DFT results

According to r2SCAN+rVV10, monoclinic AuPS2 (space group Pm) has a mean phonon frequency (Au) of 79 cm-1, a mean phonon frequency (P) of 373 cm-1 and a mean phonon frequency (S) of 256 cm-1.